First-principles data

| formula | system | method | remark | energy of the oxygen vacancy filling reaction with half a molecule of N2 (defect charge 0 unfilled and -1 filled, Fermi level at the conduction band minimum, negative if favoured) [eV] | energy of the oxygen vacancy filling reaction with half a molecule of N2 (defect charge +2 unfilled and -1 filled, Fermi level at the conduction band minimum, negative if favoured) [eV] |
|---|---|---|---|---|---|
| N on O's site in amorphous InGaZnO4 (cooled at 3 K/ps) | at an O site originally bonded to Zn at 1.99 Å, In at 2.03 Å, In at 2.05 Å | HISS | a learned potential made the glass; not checked against measurements, and a related check on crystals missed; one site in one model | 0.49 | -0.98 |